Computed values

When an N atom (bonded to 2 Si at 1.63 to 1.64 Å with an angle of 153°; 0.0 Å from the defect's centre; 4.5 Å into the amorphous Si2N2O from the interface) at an N dangling bond (backed by two Si) (charge -1; 4.5 Å into the amorphous Si2N2O from the interface) in a stack of Si2N2O-on-silicon system with (001) substrate orientation is calculated with HSE06 (remark: one small model of the interface), the IAO partial charge on N in the ground state is -1.20 e.

When an N atom (bonded to 2 Si at 1.71 to 1.73 Å and 1 Al at 1.89 Å; 0.2 Å into the amorphous Al2O3 from the interface) in a stack of amorphous Al2O3 on amorphous Si3N4 is calculated with HSE06 (remark: one small model of the interface), the IAO partial charge on N in the ground state is -1.13 e.

When an N atom (bonded to 3 Si at 1.71 to 1.84 Å; 5.7 Å into the amorphous Si3N4 from the interface at the metal face (0001) of Al0.25Ga0.75N) in a stack of Si3N4 on the polar planes of Al0.25Ga0.75N is calculated with HSE06 (remark: one small model of the interface), the IAO partial charge on N in the ground state is -1.08 e.

We ran HSE06 on an N atom (bonded to 4 Si at 1.72 to 1.92 Å; 3.6 Å into the amorphous Si3N4 from the interface at the N face (000-1) of GaN) in a stack of Si3N4 on the polar planes of GaN (remark: one small model of the interface) and found that its IAO partial charge on N in the ground state is -1.10 e.

When an N atom (bonded to 3 Si at 1.69 to 1.72 Å; 4.9 Å from the defect's centre; 1.9 Å into the amorphous Si4O5N2 from the interface) at interstitial H (charge -1; 1.4 Å into the Si from the interface) in a stack of Si4O5N2-on-silicon system with (001) substrate orientation is calculated with HSE06 (remark: one small model of the interface), the IAO partial charge on N in the ground state is -1.15 e.

We ran HSE06 on an N atom (bonded to 3 Si at 1.76 to 1.80 Å; 0.4 Å into the Si from the interface) in a stack of Si3N4-on-silicon system with (001) substrate orientation (remark: one small model of the interface) and found that its IAO partial charge on N in the ground state is -1.06 e.

When an N atom (bonded to 3 Ga at 1.95 to 1.97 Å and 1 Hf at 2.29 Å; 0.9 Å into the GaN from the interface at the N face (000-1) of GaN) in a stack of HfO2 on GaN(0001) is calculated with HSE06 (remark: one small model of the interface), the IAO partial charge on N in the ground state is -0.88 e.

When an added N atom (bonded to 1 O at 1.34 Å and 2 Al at 1.90 to 1.91 Å; 2.5 Å into the amorphous Al2O3 from the interface) at an O vacancy with added N (charge +2; spin moment 1 μB; 2.5 Å into the amorphous Al2O3 from the interface) in a stack of amorphous InGaZnO4 capped with amorphous Al2O3 is calculated with HSE06 (remark: one small model of the interface; includes a wider rearrangement of the stack; atoms move off their sites), the IAO partial charge on N in the ground state is -0.37 e.

When an added N atom (bonded to 1 H at 1.02 Å, 2 Zn at 1.91 to 1.93 Å and 1 In at 2.12 Å; 1.1 Å into the amorphous InGaZnO4 from the interface) at N on O's site with added H (charge 0; 0.6 Å into the amorphous InGaZnO4 from the interface) in a stack of a-SiO2/a-InGaZnO4 stack (model 2) is calculated with HSE06 (remark: one small model of the interface), the IAO partial charge on N in the ground state is -1.26 e.

We ran HSE06 on an N atom (bonded to 1 Al at 1.87 Å and 3 Ga at 1.94 to 1.97 Å; 3.3 Å from the defect's centre; 6.1 Å into the Al0.25Ga0.75N from the interface at the N face (000-1) of Al0.25Ga0.75N) at an N vacancy (charge 0; spin moment 1 μB; 6.1 Å into the Al0.25Ga0.75N from the interface at the N face (000-1) of Al0.25Ga0.75N) in a stack of Al2O3 layer on the (0001) surface of Al0.25Ga0.75N (remark: one small model of the interface; the glass has partly ordered) and found that its IAO partial charge on N in the ground state is -0.91 e.

We ran HSE06 on an N atom (bonded to 1 Si at 1.84 Å and 3 Ga at 1.97 to 2.06 Å; 2.4 Å from the defect's centre; 0.3 Å into the GaN from the interface at the N face (000-1) of GaN) at interstitial H (charge -1; 2.0 Å into the GaN from the interface at the N face (000-1) of GaN) in a stack of SiO2 on the polar planes of GaN (remark: one small model of the interface) and found that its IAO partial charge on N in the ground state is -0.90 e.

When an N atom (bonded to 1 H at 1.01 Å and 2 Si at 1.69 to 1.71 Å; 0.3 Å into the amorphous SiO2 from the interface) in a stack of nitrided SiO2 on Si0.75Ge0.25(110) strained to Si is calculated with HSE06 (remark: one small model of the interface), the IAO partial charge on N in the ground state is -1.04 e.

When an N atom (bonded to 3 Si at 1.74 to 1.79 Å; 3.2 Å from the defect's centre; 2.1 Å into the amorphous SiO2 from the interface) at a Si dangling bond (backed by three Si, a centre of the Pb family) (charge -1; 1.0 Å into the Si from the interface) in a stack of crystalline Si(001) with a nitrided SiO2 overlayer is calculated with HSE06 (remark: one small model of the interface), the IAO partial charge on N in the ground state is -1.10 e.

When an N atom (bonded to 4 Si at 1.79 to 2.03 Å; 4.6 Å from the defect's centre; 3.0 Å into the amorphous Si3N4 from the interface) at an O vacancy (charge +2; 0.4 Å into the amorphous Si3N4 from the interface) in a stack of SiO2/Si3N4 stack is calculated with HSE06 (remark: one small model of the interface), the IAO partial charge on N in the ground state is -1.01 e.

We ran HSE06 on an N atom (bonded to 1 Si at 1.89 Å and 3 Ga at 1.93 to 2.01 Å; 0.8 Å into the GaN from the interface at the N face (000-1) of GaN) in a stack of Al2SiO5 layer on the (0001) surface of GaN (remark: one small model of the interface) and found that its IAO partial charge on N in the ground state is -0.87 e.

When an N atom (bonded to 2 Al at 1.85 to 1.87 Å and 2 Ga at 1.91 to 1.98 Å; 0.9 Å into the Al0.25Ga0.75N from the interface at the N face (000-1) of Al0.25Ga0.75N) in a stack of SiO2 on the polar faces of Al0.25Ga0.75N is calculated with HSE06 (remark: one small model of the interface), the IAO partial charge on N in the ground state is -1.02 e.